B at the Si site with added H near the SiO2/Si(001) interface, interface structure 2, 2.8 Å into the Si from interface 1 by r²SCAN (remark: one site in one model; includes a wider rearrangement of the stack; not checked against measurements) -> binding energy (positive = bound) relative to interstitial H located 7.0 Å into the Si, with the Fermi level at the Si valence band maximum 1.08 eV, binding energy E_b vs. H_i located 7.0 Å into the Si (E_F at mid-gap of Si, positive = bound) 1.08 eV, E_bind w.r.t. interstitial H lying 7.0 Å into the Si (ε_F = E_CBM of Si, positive if exothermic) 0.71 eV